DFT results

Compound; Symmetry; System; Functional; Shortest Be–O bond length, q = -1 [Å]; off-center distance of the Be dopant, charge state -1 [Å]
ZnInGaO4; R3m; Be on In's site; HSE06 hybrid DFT; 1.65; 0.80